With r2SCAN meta-GGA, we obtain for ruthenium interstitial in hydrogenated SiCN glass, 39 at.% hydrogen (charge 0, mean over cells) (remark: not checked against measurements; the glass is a bond-switching model; a lower path may be missing) an activation barrier for moving 10 Å from the ground-state site of 2.75 eV. With DD-PBE0 on r²SCAN geometries, we obtain for tin interstitial in amorphous hydrogenated silicon, 10 at.% hydrogen (charge 0, mean over cells) (remark: not checked against measurements; a learned potential made the glass; a saddle is unconfirmed; a lower path may be missing; the glass settles at the lowest site, which raises the barrier) an activation barrier for moving 10 Å from the ground-state site of 2.57 eV. Calculations on Al_i in amorphous Ge₂As₃Se₅ (charge +1, mean over cells) with r²SCAN+rVV10 on r²SCAN geometries (remark: not checked against measurements; a learned potential made the glass; a saddle is unconfirmed; the guest binds to a flaw of the glass in some cells; a lower path may be missing) yield an activation barrier for moving 10 Å from the ground-state site of 2.62 eV. With PBEsol on r²SCAN geometries, we obtain for an extra barium atom in porous organosilicate glass (SiCOH) with a 2:3 methyl-to-Si ratio (charge +2, mean over cells) (remark: not checked against measurements; the glass is a bond-switching model) an activation barrier for moving 10 Å from the ground-state site of 1.47 eV. With PBEsol on r²SCAN geometries, we obtain for an extra Sn atom in amorphous HfO2 (charge +2, mean over cells) (remark: not checked against measurements; a learned potential made the glass; a lower path may be missing; the glass settles at the lowest site, which raises the barrier) an activation barrier for moving 10 Å from the ground-state site of 3.65 eV. With r²SCAN+rVV10 on r²SCAN geometries, we obtain for Sn_i in amorphous La₂O₃ (charge +2, mean over cells) (remark: not checked against measurements; a learned potential made the glass; a saddle is unconfirmed; a lower path may be missing; the glass settles at the lowest site, which raises the barrier) an activation barrier for moving 10 Å from the ground-state site of 5.03 eV. With DD-PBE0 on r²SCAN geometries, we obtain for Rh_i in amorphous TeO₂ (charge +1, mean over cells) (remark: not checked against measurements; a learned potential made the glass; a lower path may be missing) an activation barrier for moving 10 Å from the ground-state site of 2.52 eV. Calculations on an extra Ag atom in amorphous InGaZnO4 (charge +2, mean over cells) with r2SCAN meta-GGA (remark: not checked against measurements; a learned potential made the glass) yield an activation barrier for moving 10 Å from the ground-state site of 2.36 eV.